Relaxed structures from a DFT study of Mg on Ga's site next to Mn on Ga's site in GaN (P63mc)

They can include metastable forms, forms that only their symmetry keeps from distorting, and reference structures, such as a clean host or a free molecule. Many lattices were held, and may come from another functional. Learned potentials proposed many of the starting structures, and made any amorphous part.

A supercell with the defect (76 Ga, 1 Mg, 1 Mn and 78 N atoms, charge +1, net moment 2 μB), relaxed in HSE06:
156
Lattice="11.1438 -2.7574 5.1846 -1.592 -8.2721 10.3692 6.3679 -5.5148 -10.3692" pbc="T T T"
N 7.959 -6.433 -8.411
Ga 6.366 -7.346 -7.786
N 6.362 -7.357 -5.812
N 9.543 -7.355 -5.822
N 12.711 -7.354 -5.823
N 4.768 -4.596 -5.815
Ga 6.358 -9.193 -5.235
Ga 4.773 -6.423 -5.191
Ga 7.96 -6.433 -5.189
Ga 11.133 -6.435 -5.184
N 6.267 -9.24 -3.202
N 9.525 -9.192 -3.23
N 12.727 -9.191 -3.229
N 15.915 -9.191 -3.225
N 7.946 -6.455 -3.229
N 4.774 -6.428 -3.231
N 11.134 -6.437 -3.229
N 3.177 -3.671 -3.232
N 6.368 -3.677 -3.236
Mn 4.777 -10.101 -2.601
Ga 7.98 -10.145 -2.575
Ga 11.14 -10.113 -2.596
Ga 14.326 -10.106 -2.6
Ga 9.549 -7.353 -2.587
Ga 12.732 -7.352 -2.592
Ga 6.351 -7.315 -2.575
Ga 15.934 -7.341 -2.597
Ga 4.774 -4.576 -2.594
Ga 7.956 -4.595 -2.598
N 4.778 -10.001 -0.847
N 6.454 -12.908 -0.662
N 7.966 -10.115 -0.642
N 11.146 -10.11 -0.64
N 14.328 -10.116 -0.628
N 9.553 -7.353 -0.636
N 12.735 -7.354 -0.636
N 3.178 -7.336 -0.638
N 6.375 -7.336 -0.64
N 4.78 -4.597 -0.641
N 7.965 -4.59 -0.643
N 11.146 -4.596 -0.641
N 3.194 -1.853 -0.638
Mg 4.779 -11.979 -0.026
Ga 7.974 -11.972 0.006
Ga 14.344 -11.952 -0.049
Ga 11.156 -11.945 0
Ga 6.414 -9.16 -0.016
Ga 9.563 -9.188 0.004
Ga 12.735 -9.189 -0.005
Ga 4.778 -6.422 0.009
Ga 7.975 -6.419 0.004
Ga 11.147 -6.433 0.001
Ga 14.327 -6.43 -0.004
Ga 3.187 -3.679 0.002
Ga 6.371 -3.675 -0.001
Ga 1.604 -0.917 -0.002
N 3.197 -9.196 1.922
N 6.36 -9.195 1.922
N 9.564 -3.662 1.944
N 9.551 -14.705 1.951
N 14.431 -11.997 1.984
N 4.779 -11.937 2.01
N 7.974 -11.95 1.957
N 11.175 -11.948 1.956
N 9.556 -9.193 1.954
N 12.746 -9.209 1.953
N 1.592 -6.435 1.96
N 4.778 -6.434 1.953
N 7.964 -6.432 1.953
N 11.146 -6.434 1.955
N 3.185 -3.678 1.958
N 6.371 -3.678 1.953
Ga 6.357 -12.858 2.59
Ga 9.557 -12.871 2.594
Ga 12.718 -12.903 2.612
Ga 4.778 -10.129 2.601
Ga 7.959 -10.116 2.585
Ga 11.145 -10.111 2.599
Ga 14.342 -10.071 2.611
Ga 3.189 -7.357 2.585
Ga 6.369 -7.355 2.587
Ga 9.554 -7.353 2.595
Ga 12.736 -7.35 2.593
Ga 1.594 -4.593 2.588
Ga 4.777 -4.594 2.595
Ga 7.961 -4.594 2.597
Ga 11.144 -4.592 2.599
Ga 3.179 -1.835 2.59
Ga 6.352 -1.844 2.597
N 14.247 -15.665 4.525
N 9.553 -12.867 4.547
N 12.733 -12.873 4.545
N 1.594 -10.105 4.539
N 7.954 -10.11 4.54
N 11.143 -10.112 4.549
N 3.183 -7.356 4.537
N 6.365 -7.361 4.539
N 9.552 -7.355 4.549
N 12.735 -7.352 4.546
N 4.769 -4.599 4.549
N 7.948 -4.611 4.546
N 11.143 -4.592 4.548
N 6.372 -12.873 4.557
N 4.775 -10.099 4.556
N 1.584 -4.593 4.557
Ga 12.724 -14.73 5.191
Ga 4.776 -11.947 5.171
Ga 7.957 -11.949 5.182
Ga 11.134 -11.948 5.189
Ga 14.285 -11.918 5.169
Ga 3.184 -9.191 5.187
Ga 6.366 -9.192 5.189
Ga 9.546 -9.194 5.178
Ga 12.721 -9.178 5.191
Ga 1.6 -6.437 5.175
Ga 4.777 -6.438 5.178
Ga 7.954 -6.439 5.178
Ga 11.144 -6.426 5.18
Ga 3.184 -3.673 5.18
Ga 6.365 -3.678 5.182
Ga 9.539 -3.675 5.182
N 12.728 -14.708 7.142
N 7.958 -11.951 7.142
N 11.146 -11.948 7.141
N 3.179 -9.191 7.141
N 6.37 -9.191 7.147
N 9.551 -9.197 7.137
N 1.603 -6.433 7.124
N 4.778 -6.435 7.136
N 7.957 -6.433 7.138
N 11.147 -6.433 7.139
Ga 9.552 -7.353 7.742
Ga 9.551 -12.872 7.775
Ga 12.74 -12.874 7.768
Ga 1.588 -10.107 7.782
Ga 4.774 -10.113 7.773
Ga 7.96 -10.113 7.776
Ga 11.142 -10.112 7.775
Ga 0.06 -7.369 7.815
Ga 3.199 -7.36 7.782
Ga 6.37 -7.352 7.773
N 4.78 -10.112 9.727
N 7.97 -10.103 9.745
N 11.137 -10.103 9.744
N 3.214 -7.352 9.732
N 9.555 -7.353 9.708
N 6.384 -7.35 9.741
Ga 9.554 -9.175 10.336
Ga 11.144 -11.952 10.362
Ga 7.967 -11.949 10.364
Ga 3.186 -9.193 10.365
Ga 6.363 -9.194 10.362
N 11.132 -11.933 12.311
N 6.36 -9.19 12.311
N 9.553 -9.066 12.379
Ga 7.901 -10.127 13.002
